DFT results

Compound & Symmetry & experiment & Method & Formation enthalpy [eV/atom] \\
\hline
Ba2 Hf1 O6 Re1 & Fm-3m & - & r2SCAN & -2.98 \\
Fe3 Rh1 Y2 & R-3m & - & r2SCAN & -0.26 \\
Cs1 Li1 Te1 & P4/nmm & - & r2SCAN & -1.26 \\
As1 Cl3 V3 & R-3m & - & r²SCAN+rVV10 & -1.08 \\
F1 Fe1 H2 O2 & C2 & - & r2SCAN & -1.56 \\
β-diarsenic tritelluride & - & As2Te3 (C2/m): formation enthalpy -38 kJ/mol & r²SCAN+D4 & 0.02 \\
B2 Cl1 Dy1 O4 & P-1 & - & r²SCAN+rVV10 & -2.96 \\
Cd3 Cs1 Li1 O4 & P2$_1$/m & - & r2SCAN & -1.32 \\
Zr5Sn3B & P63/mcm & - & r2SCAN & -0.74 \\
copper dinitrate (Cu(NO$_3$)$_2$) & C2/c & Cu(NO3)2 (phase not stated): formation enthalpy -73.4 kcal/mol (298 K) & r2SCAN & -0.34 \\
Mo$_2$CH & P-3m1 & - & r2SCAN & 0.05 \\
Cl6 K1 V1 W1 & P312 & - & r²SCAN+U+rVV10 & -1.53 \\